{"formula": "clean TiC(100) surface", "case": "ordered monolayer of the carboxylic acid C9H18O2 (R-COOH → RCOO* + ½ H2, R = octyl)", "xc": "BEEF-vdW on rev-vdW-DF2 geometries", "remark": "this kind of calculation missed its lab check", "packing density with the lowest energy per molecule (out of 3.57, 4.29 and 5.36) [molecules/nm²]": 4.29}
{"formula": "GaN", "case": "N vacancy defect next to P replacing N, spin magnetic moments of 1 and 0 μB in charge states 0 and -1, respectively", "xc": "HISS", "remark": "such values missed their lab check", "vertical photoionization energy (electron release from charge -1) [eV]": 1.55, "vertical emission energy if radiative (hole capture at charge -1) [eV]": 2.51}
{"formula": "As at the bcc Mo Σ5 (310)[001] symmetric tilt GB", "case": "A = 0.78 nm² per solute", "xc": "PBEsol", "remark": "only its sign in r2SCAN was checked against measurements", "Rice-Wang change in the work of separation per solute atom (negative if embrittling) (solute left where the cleavage finds it) [eV]": -1.90}
{"formula": "trigonal Ta2N", "sg": "P-31m", "case": "bound Br–vacancy pair, with the vacancy on the N site,, symmetry-distinct N site of lowest energy, 6 Br–Ta and 3 Br–N contacts", "xc": "r²SCAN+rVV10 on rescaled r²SCAN geometries", "remark": "not checked against measurements; the lowest interstitial has a host atom off its site, which may take a high barrier to reach; in the undisturbed crystal it would dissolve less, bind to vacancies more strongly and perhaps move faster; the small cell strains the interstitial, raising its energy", "binding energy of interstitial Br to the vacancy (positive if they attract, without zero-point energy) [eV]": 2.32, "binding energy of interstitial Br to the vacancy (positive if they attract, with zero-point energy from r2SCAN) [eV]": 2.32}
{"formula": "low-density a-InGaZnO4 model with ρ = 5.24 g·cm⁻³", "case": "In atom (neighbours O at 2.06, 2.07, 2.17, 2.18, 2.32 and 2.42 Å; nearest metal Zn at 2.97 Å; 7.2 Å from the defect) at an O vacancy holding one H (charge 0; as H on metal; the missing O was bonded to 2 Ga and 1 Zn; nearest metals Ga at 1.7 Å, Zn at 2.0 Å, Ga at 2.3 Å, Zn at 3.0 Å and Zn at 3.4 Å)", "xc": "LAK on r²SCAN geometries", "remark": "not checked against measurements; a learned potential made the glass; it may ionize in a larger cell; the isotropic part lacks core polarization; this form is never the stable one in HSE06", "isotropic ¹¹⁵In hyperfine coupling [MHz]": 60.8, "principal ¹¹⁵In hyperfine value (smallest in size) [MHz]": 59.0, "principal ¹¹⁵In hyperfine value (middle in size) [MHz]": 59.2, "principal ¹¹⁵In hyperfine value (largest in size) [MHz]": 64.2}
{"formula": "zinc-blende InP", "sg": "F-43m", "case": "Ga on P's site, charge 0, spin 1, about C3v symmetry", "xc": "r²SCAN on HSE06 geometries", "remark": "the ground state is unsure", "net spin on all the Ga atoms [electrons]": 0.60, "net spin on all the In atoms [electrons]": 0.60, "net spin on all the P atoms [electrons]": 0.80}
{"formula": "ZrSSe (Se-Zr-S from the bottom) on ZrS2 bilayer sliding from AbC AbC to AbC BcA stacking", "case": "stacking listed bottom to top, anions in uppercase, layers strained to a common in-plane lattice constant", "xc": "rev-vdW-DF2", "remark": "not checked against measurements; sensitive to the choice of valence shells", "interlayer binding energy (in AbC AbC stacking) [meV/Å²]": 19.93, "sliding barrier (out of AbC AbC stacking) [meV per unit cell]": 34.36, "sliding barrier per area (out of AbC AbC stacking) [meV/Å²]": 2.922, "sliding barrier (out of AbC BcA stacking) [meV per unit cell]": 2.49, "peak interlayer shear stress (out of AbC AbC stacking) [MPa]": 527}
{"formula": "fluorinated m-HfO2(-111) with 18.3 F/nm²", "case": "reaction Hf* + 4 F* + Hhfac(g) → Hf vacancy + HfF3(hfac)(g) + HF(g) at a top Hf atom (originally bonded to 6 F; already out on the surface, 6.3 Å from its lattice site), after surface restructuring, in a cell of 1.31 nm²", "xc": "rev-vdW-DF2//r²SCAN+rVV10", "remark": "r2SCAN+rVV10 missed its lab check on which materials etch; the surface has many rebuilt forms, and lower ones may exist; the surface is metastable, as it has a lower form", "overall reaction energy per atom removed [eV]": 2.00}
{"formula": "amorphous 4:1:1 indium-gallium-zinc oxide", "case": "In atom (bonded to 6 O; 3.82 Å from the defect) at interstitial H (charge +1; as a hydroxyl; nearest metals Ga at 2.6 Å, In at 2.6 Å, In at 2.8 Å, In at 3.0 Å and In at 3.3 Å)", "xc": "HSE06 on r²SCAN geometries", "remark": "such values missed their lab check, which had only other elements; a learned potential made the glass; the structure isn't a minimum in HSE06; includes a lasting rearrangement of the glass", "quadrupole coupling C_Q of ¹¹⁵In [MHz]": 288}
{"formula": "orthorhombic TiSi", "sg": "Pnma", "case": "migration of the vanadium interstitial, a > c > b", "xc": "r2SCAN", "Bader charge of V (at the transition state) [e]": 0.16, "magnetic moment of V (at the transition state) [μB]": 0, "relaxation volume (at the transition state) [Å³]": 19.3, "shortest V-Ti distance (at the transition state) [Å]": 1.87, "shortest V-Si distance (at the transition state) [Å]": 2.32}
{"formula": "amorphous SiO2 surface carrying 4.1 × 10¹⁴ OH/cm²", "case": "band of the C-H stretch of CH bonded to two C and Hf (5 modes per cell) at the reacting site after the step O-H* + (O)2Hf(C5H5)(NMe2)* → (O)3Hf(C5H5)* + HNMe2 (earlier: HfCp(NMe2)3 binds at O-H and loses NMe2 as HNMe2, then the grafted group loses NMe2 as HNMe2 to another O-H), computational cell 1.5 nm² in area", "xc": "rev-vdW-DF2", "remark": "such values missed their lab check in r2SCAN+rVV10; one small patch, and a learned potential made the glass; the product may have lower forms", "harmonic wavenumber (intensity-weighted mean) [cm-1]": 3147}
{"formula": "β-Si3N4", "sg": "P63/m", "case": "Si on N's site next to interstitial H, on the N site with 3 Si neighbours at a mean 1.74 Å, net spin 1 μB at charge -1 and 0 μB at charge -2, in a metastable form at charge -2", "xc": "HSE06", "remark": "one charge is never the lowest (negative U); the pair isn't bound at some charges; such barriers missed their lab check, and real ones can be far lower", "classical capture barrier from the configuration-coordinate curves (electron capture at charge -1) [eV]": 0.03, "Marcus capture barrier (electron capture at charge -1) [eV]": 0.02, "Marcus capture barrier (hole capture at charge -2) [eV]": 2.49}
{"formula": "single Nb adatom on 1L-MoTe2", "xc": "r²SCAN+rVV10", "remark": "this method missed its lab check on metal adatoms; one such structure, met by chance", "adsorption energy from the free atom, once it has entered or rearranged the surface [eV]": -4.152}
{"formula": "clean NiSi(010) (Pnma setting, b the shortest axis)", "case": "surface Si atom (bonded to 4 Ni and Si, and to O of the adsorbate; level with the adsorbate-free surface's top heavy atom) beside intact adsorbed dicobalt hexacarbonyl tert-butylacetylene, adsorbed at a surface density of 0.44 × 10¹⁴ per cm²", "xc": "r²SCAN ΔSCF on r²SCAN+rVV10 geometries", "remark": "its lab check passed, but had no case like this; the thin slab distorts; the surface is metastable, as it has a lower form; partly dissociated, with a bond stretched by over 18%; a bond of the surface opens", "core-level Si 2p3/2 binding energy (from the Fermi level, calibrated to one measured line) [eV]": 99.92, "core-level Si 2p3/2 binding-energy shift (relative to the substrate's own line) [eV]": 0.36, "initial-state part of the Si 2p3/2 shift (relative to the substrate's own line) [eV]": 0.26, "final-state (screening) part of the Si 2p3/2 shift (relative to the substrate's own line) [eV]": 0.10}
{"formula": "aqueous-phase Si–O bond cleavage by H2O in a Si(CH3)2(OH)-OH cluster model of low-k organosilicate glass", "case": "model with 3 extra explicit waters, reacting associatively in pure water", "xc": "B3LYP-D4/C-PCM", "remark": "this method missed its lab check", "Gibbs energy rise at 25 °C (between the two points that set ωB97M-V's barrier) [kJ/mol]": 142.3}
{"formula": "distorted cubic TaN(100) without adsorbates", "case": "S atom (bonded to 2 H, and to Ta of the surface) of intact adsorbed H2S, adsorbed at a surface density of 0.65 × 10¹⁴ per cm²", "xc": "r²SCAN on r²SCAN+rVV10 geometries", "remark": "the thin slab distorts; the surface is metastable, as it has a lower form; at best metastable, as a reacted form is lower", "Bader charge of S (ground state) [e]": -0.04, "Bader charge of S (with the core hole, counting its charge) [e]": -0.25, "adsorbate's gain of Bader electrons with the core hole (which overstates the charge transfer)": 0.93}
{"formula": "Ru(acac)2(CO)2 adsorbed on Ru(10-15) precovered with 5.9 Si per nm²", "case": "1.69 nm² cell, acac: acetylacetonate", "xc": "rev-vdW-DF2", "longest C-O bond length within the adsorbate [Å]": 1.35, "longest Ru-C bond length within the adsorbate [Å]": 2.21}
{"formula": "CaF2", "sg": "Fm-3m", "case": "Na on Ca's site next to a vacancy of F, in its lowest form at each charge", "xc": "r2SCAN", "remark": "not checked against measurements", "transition level above valence band (0/-1) [eV]": 7.13, "pressure coefficient of the transition level's height above the valence band (0/-1) [meV/GPa]": 34, "pressure coefficient of the transition level's depth below the conduction band (0/-1) [meV/GPa]": 33}
{"formula": "gas-phase reaction [LiMe]2 → 2 LiMe", "xc": "a collision-limit estimate on r²SCAN-D4//PBE0-D3(BJ)", "remark": "not checked against measurements", "log10 of an upper bound on the high-pressure rate constant in s⁻¹ (200 °C)": -4.6, "log10 of an upper bound on the high-pressure rate constant in s⁻¹ (300 °C)": -1.1, "log10 of an upper bound on the high-pressure rate constant in s⁻¹ (400 °C)": 1.4}
{"formula": "aqueous dissociation ([Ce(C2H6O7P2)(H2O)7]^2+ = [Ce(C2H6O7P2)(OH)(H2O)5]^+ + H2O + H^+)", "case": "ligand, in any protonation state: 1-hydroxyethane-1,1-diphosphonate", "xc": "ωB97M-V/SMD//B3LYP-D4 with no outer waters and a literature proton hydration energy", "remark": "this method missed its lab check; the method's mean absolute error on like measurements is 4.1 log units", "pKa at 25 °C": -4.5, "standard Gibbs energy of reaction at 25 °C [kJ/mol]": -26.0}
{"formula": "amorphous indium-zinc oxide (1:1 In:Zn)", "case": "Zn atom (bonded to 4 O; 2.22 Å from the defect) at an O vacancy (charge +2; the missing O was bonded to 2 In and 2 Zn; nearest metals Zn at 2.1 Å, Zn at 2.2 Å, In at 2.3 Å, In at 2.8 Å and In at 3.3 Å)", "xc": "r2SCAN", "remark": "such values missed their lab check; a learned potential made the glass; the sign means little, as η is near 1", "quadrupole coupling C_Q of ⁶⁷Zn [MHz]": 28.2, "field-gradient asymmetry η": 0.99}
{"formula": "a layer of atomic O on the Al/Ru-terminated RuAl(110) surface", "case": "10.5 O atoms/nm²", "xc": "BEEF-vdW on rescaled rev-vdW-DF2 geometries", "remark": "the same calculation in rev-vdW-DF2 missed its lab check on pure metals", "mean adsorption energy per O atom (O taken from gaseous H2O minus H2, negative if exothermic) [eV]": -0.57}
{"formula": "amorphous Ga-Zn oxide (Ga:Zn = 1:5)", "case": "Zn atom (bonded to 3 O; to 4 O without the defect; 1.83 Å from the defect) at an O vacancy (charge 0; the missing O was bonded to 1 Ga and 3 Zn; nearest metals Zn at 1.4 Å, Zn at 1.8 Å, Zn at 1.9 Å, Ga at 3.0 Å and Zn at 3.4 Å)", "xc": "r2SCAN", "remark": "such values missed their lab check; a learned potential made the glass; includes a lasting rearrangement of the glass", "quadrupole coupling C_Q of ⁶⁷Zn [MHz]": 22.8, "field-gradient asymmetry η": 0.82}
{"formula": "Ga on Hf's site near the interface of amorphous HfO2 on amorphous InGaZn4O7", "case": "2.1 Å into the amorphous HfO2 from interface 2, at a site bonded to 8 O", "xc": "HSE06", "remark": "one site in one model", "net spin moment (charge state 0) [μB]": 1, "length of the Ga atom's shortest bond, to O (charge state 0) [Å]": 1.896, "intrinsic atomic orbital (IAO) charge of the Ga atom (charge state 0) [e]": 0.98, "largest Hirshfeld spin of one atom, on O (charge state 0) [μB]": 0.50}